Simulation summary

Crystal	Case	Theory	Remark	Energy relative to the polar Pca21 film [meV per formula unit]
monoclinic (P21/c) Hf0.5Zr0.5O2 with Be on 3.12% of the cation sites and compensating vacancies on 1.56% of the O sites	clamped to the polar phase's (001) plane at -2% biaxial strain, in its own lowest orientation, one quasi-random Zr16Hf15BeO63 cell	r²SCAN+rVV10	not checked against measurements	-34.2